- MgSrAu2Zn2 (P-3m1): HSE12 theoretical band gap 0.0 eV
- cubic InRu2Ti (Fm-3m): rSCAN DOS near E_F (about ±0.2 eV) 0.962 states/eV per atom, mean Fermi speed 2.884 10⁵ m/s
- cubic AuMoZr2 (Fm-3m), on the lattice of Ti2MoAu: DFT-r2SCAN (remark: without LO-TO splitting) highest phonon wavenumber at q = 0 (without LO–TO splitting) 242 cm^-1
- rhombohedral BiLaRa2O6 (R-3): DFT-r2SCAN effective mass of electrons 0.48 m₀
- tetragonal B2PAs (I-42d): DFT-PBEsol (remark: without LO-TO splitting) highest phonon wavenumber at q = 0 (without LO–TO splitting) 789 cm^-1
- tetragonal Ru2CaGeAs (I4mm), -0.5% biaxial strain in the (100) plane: DFT-HSE06 lowest q = 0 optical phonon frequency ν_opt (minus sign if imaginary) 151.9 cm^-1
- monoclinic BiLaO2S (P21/m): DFT (LDA) (remark: doubtful) hole effective mass m_h* harmonically averaged over directions 1.143 m₀
- rhombohedral Au2Mo3V3 (R32), on the lattice of V3Mo3Ni2: DFT-r2SCAN DOS near E_F (about ±0.2 eV) 1.206 states/eV per atom
- rhombohedral Au3Sr2Ge (R-3m): SCAN+rVV10 ΔH_f -0.7 eV atom⁻¹
- tetragonal Ga5RhLa (P4/mmm): MS1 DOS near E_F (about ±0.2 eV) 0.302 states/eV per atom
- monoclinic H4FeO2Br2 (C2/m): DFT-r2SCAN ΔH_f -1.0 eV atom⁻¹
- PtRuCuAl (P42/mmc): DFT-PBEsol DOS near E_F (about ±0.2 eV) 0.965 states/eV per atom, spin polarisation in the vicinity of the Fermi level -8.86 %, polycrystalline shear modulus in the Voigt-Reuss-Hill approximation 87.97 GPa, polycrystalline Young's modulus (Hill) 233.6 GPa, elastic constant C11 378.3 GPa, elastic constant C12 109.9 GPa
- rhombohedral La2Ca3 (R-3m), at 4 GPa: DFT-r2SCAN unit-cell parameter a 3.654 Å, length of lattice vector c 45.41 Å, theoretical density 3.777 g/cm3, average nearest-neighbor distance ⟨d_NN⟩ 3.597 Å, shortest center-to-vertex distance in the Ca coordination polyhedron 3.654 Å, distance from Ca to its farthest first-shell neighbor 3.741 Å
- tetragonal Ag4IClBr2 (I-4): HISS effective mass of electrons 0.29 m₀
- monoclinic Au2LiNaF8 (C2/m), +3.6% biaxial strain in the (001) plane, other dimensions held: DFT-HSE06 average nearest-neighbor distance ⟨d_NN⟩ 1.956 Å, shortest center-to-vertex distance in the F coordination polyhedron 1.912 Å, distance from F to its farthest first-shell neighbor 1.934 Å
- tetragonal Ga4CuPd (P4/mmm): rev-vdW-DF2 (remark: doubtful: it includes the strain energy of another functional's geometry) ΔH_f -0.2 eV atom⁻¹
- monoclinic AuBO2 (C2/c): r2SCAN+D3(BJ) effective mass of electrons 0.77 m₀
- tetragonal Co2GeS4 (I-42m): DFT-r2SCAN lowest q = 0 optical phonon frequency ν_opt (minus sign if imaginary) 129.4 cm^-1
- trigonal Zn3Ca3S4Te2 (P3m1): DFT-HSE06 (remark: doubtful: it includes the strain energy of another functional's geometry) ΔH_f -1.2 eV atom⁻¹
- orthorhombic SnNi2Zr2 (Cmmm), +1.5% biaxial strain in the (010) plane: DFT-r2SCAN lowest q = 0 optical phonon frequency ν_opt (minus sign if imaginary) 87.89 cm^-1
- rhombohedral SnCdAsSb (R3m), +1.5% uniaxial strain along [0001]: DFT-HSE06 average volume per atom 32 Å3/atom
- monoclinic InB3SbAs3 (Pm): DFT (LDA) (remark: doubtful: it includes the strain energy of another functional's geometry) ΔH_f 0.2 eV atom⁻¹
- cubic ZnAuTiMg (F-43m): DFT-HSE06 incompressibility 108 GPa
- orthorhombic Mn2Ba3O5 (Immm): DFT-PBEsol (remark: not the ground state; without LO-TO splitting) highest phonon wavenumber at q = 0 (without LO–TO splitting) 525 cm^-1